With DFT (PBEsol), we obtain for Ag3As (P6_3cm) an energy of formation of 0.09 eV per atom.

With DFT-LDA, we obtain for CoSnO3 (R-3) (remark: doubtful: it includes the strain energy of another functional's geometry) an energy of formation of -1.39 eV per atom.

With DFT-LDA, we obtain for TaNbN2 (P-6m2) (remark: doubtful: it includes the strain energy of another functional's geometry) an energy of formation of -1.75 eV per atom.

With DFT-LDA, we obtain for Hg2AsI (R3m) an energy of formation of -0.17 eV per atom.

Calculations on Al5InGa2P6As2 (P1) with r2SCAN+rVV10 (remark: doubtful: it includes the strain energy of another functional's geometry) yield an energy of formation of -0.59 eV per atom.

With MACE-MPA-0 (machine-learned potential), we obtain for a freestanding sheet of TaSSe (P6_3mc) (1-layer) (remark: doubtful: it includes the strain energy of another functional's geometry) an energy of formation of -0.95 eV per atom.

With DFT (PBEsol), we obtain for Zr2AlN3 (I4/mmm) an energy of formation of -1.61 eV per atom.

With SevenNet-l3i5 (machine-learned potential), we obtain for NaLiSc4Au2O8 (P-1) an energy of formation of -2.53 eV per atom.